Simulation summary

compound; symmetry; system; functional; remark; result
monoclinic Cu2 Ir1; C2/m; (1 1 -2) facet; BEEF-vdW, on RPBE's structures; -; "BEEF-vdW hydrogen adsorption energy E_ads -0.37 eV; E_ads of CO (BEEF-vdW) -1.97 eV; ΔΔE_ads(H − CO) from DFT with BEEF-vdW 1.60 eV"
triclinic Li2 Pd13; P-1; (2 -1 0) facet; BEEF-vdW, on RPBE's structures; -; "BEEF-vdW hydrogen adsorption energy E_ads -0.42 eV; BEEF-vdW sulfur adsorption energy E_ads -1.75 eV; BEEF-vdW adsorption energy of H relative to that of S 1.34 eV"
orthorhombic Ge1 Pd3 Sr4; Amm2; (0 0 1) facet, slab: large; BEEF-vdW, on RPBE's structures; -; "BEEF-vdW hydrogen adsorption energy E_ads -0.40 eV; E_ads of CO (BEEF-vdW) -1.06 eV; ΔΔE_ads(H − CO) from DFT with BEEF-vdW 0.67 eV"
orthorhombic N2 Si1 Ti4; Cmcm; (1 3 0) facet; BEEF-vdW, on RPBE's structures; -; BEEF-vdW hydrogen adsorption energy E_ads -1.14 eV
L12 hafnium trialuminide; -; (1 1 1) facet, slab: large; BEEF-vdW, on RPBE's structures; -; BEEF-vdW hydrogen adsorption energy E_ads -0.175 eV
rocksalt zirconium monocarbide; Fm-3m; (1 0 0) facet; BEEF-vdW, on RPBE's structures; -; BEEF-vdW hydrogen adsorption energy E_ads -0.47 eV
rhombohedral Pd20 Te7; R-3; (01-12) facet; BEEF-vdW, on RPBE's structures; -; "BEEF-vdW hydrogen adsorption energy E_ads -0.32 eV; E_ads of CO (BEEF-vdW) -1.39 eV; ΔΔE_ads(H − CO) from DFT with BEEF-vdW 1.07 eV"
orthorhombic Co1 Mn2 Sn1; Imm2; (1 1 2) facet; BEEF-vdW, on RPBE's structures; relaxed again to an a axis 9% longer than its try's; "BEEF-vdW hydrogen adsorption energy E_ads -0.60 eV; BEEF-vdW nitrogen adsorption energy E_ads -0.78 eV; BEEF-vdW adsorption energy of H relative to that of N 0.18 eV"
cubic Ga2 N1 Ta3; P4132; (1 1 0) facet; BEEF-vdW, on RPBE's structures; -; BEEF-vdW hydrogen adsorption energy E_ads -1.06 eV
orthorhombic Al1 Fe3 Mn4; Immm; (0 0 1) facet; BEEF-vdW, on RPBE's structures; -; "BEEF-vdW hydrogen adsorption energy E_ads -0.55 eV; BEEF-vdW sulfur adsorption energy E_ads -3.18 eV; BEEF-vdW adsorption energy of H relative to that of S 2.63 eV"
orthorhombic La2 Ni1 Si1; Amm2; (0 0 1) facet; BEEF-vdW, on RPBE's structures; relaxed again to a c axis 11% longer than its try's; "BEEF-vdW hydrogen adsorption energy E_ads -0.71 eV; BEEF-vdW sulfur adsorption energy E_ads -3.56 eV; BEEF-vdW adsorption energy of H relative to that of S 2.85 eV"
hexagonal Se4 Ti3; P63/m; (11-20) facet, slab: large; BEEF-vdW, on RPBE's structures; -; BEEF-vdW hydrogen adsorption energy E_ads -0.57 eV
tetragonal Al1 Fe6 Si1; P4/mmm; (1 0 0) facet; BEEF-vdW, on RPBE's structures; relaxed again to a c axis 7% longer than its try's; "BEEF-vdW hydrogen adsorption energy E_ads -0.67 eV; BEEF-vdW sulfur adsorption energy E_ads -2.59 eV; BEEF-vdW adsorption energy of H relative to that of S 1.91 eV"
tetragonal As2 Ni2 Sr1; I4/mmm; (1 0 3) facet; BEEF-vdW, on RPBE's structures; -; "BEEF-vdW hydrogen adsorption energy E_ads 0.37 eV; BEEF-vdW sulfur adsorption energy E_ads -1.04 eV; BEEF-vdW adsorption energy of H relative to that of S 1.41 eV"
tetragonal Co1 Ta2; I4/mcm; (2 1 1) facet; BEEF-vdW, on RPBE's structures; -; BEEF-vdW hydrogen adsorption energy E_ads -0.90 eV
W2Al; P42/mnm; (001) surface; BEEF-vdW, on RPBE's structures; -; BEEF-vdW hydrogen adsorption energy E_ads -0.63 eV
tetragonal La2 Te1; I4/mmm; (0 0 1) facet; BEEF-vdW, on RPBE's structures; -; "BEEF-vdW hydrogen adsorption energy E_ads -0.35 eV; BEEF-vdW sulfur adsorption energy E_ads -2.56 eV; BEEF-vdW adsorption energy of H relative to that of S 2.21 eV"
orthorhombic Fe1 Mn3; Pmmm; (1 1 0) facet; BEEF-vdW, on RPBE's structures; relaxed again into space group P4/mmm; "BEEF-vdW hydrogen adsorption energy E_ads -0.44 eV; BEEF-vdW nitrogen adsorption energy E_ads -1.10 eV; BEEF-vdW adsorption energy of H relative to that of N 0.66 eV"
Y3NiRh; P21/m; (101) surface, slab: large; BEEF-vdW, on RPBE's structures; -; BEEF-vdW hydrogen adsorption energy E_ads -0.83 eV
LiNb2O4; Pnnm; (010) surface; BEEF-vdW, on RPBE's structures; -; BEEF-vdW hydrogen adsorption energy E_ads 0.03 eV
tetragonal pentaniobium trisilicide (Nb5Si3); I4/mcm; (0 0 1) facet; BEEF-vdW, on RPBE's structures; -; "BEEF-vdW hydrogen adsorption energy E_ads -0.76 eV; E_ads of OH (BEEF-vdW) -1.64 eV; ΔΔE_ads(H − OH) from DFT with BEEF-vdW 0.89 eV"
B20 manganese monosilicide; -; (1 0 0) facet; BEEF-vdW, on RPBE's structures; -; "BEEF-vdW hydrogen adsorption energy E_ads -0.11 eV; E_ads of CH3 (BEEF-vdW) 0.32 eV; ΔΔE_ads(H − CH3) from DFT with BEEF-vdW -0.43 eV"
tetragonal Hf1 Mo1 N1; P4/nmm; (0 0 1) facet, slab: large; BEEF-vdW, on RPBE's structures; -; BEEF-vdW hydrogen adsorption energy E_ads 0.436 eV
L21 Co2MnAl; -; (1 1 0) facet; BEEF-vdW, on RPBE's structures; -; "BEEF-vdW hydrogen adsorption energy E_ads -0.75 eV; E_ads of CO (BEEF-vdW) -2.04 eV; ΔΔE_ads(H − CO) from DFT with BEEF-vdW 1.28 eV"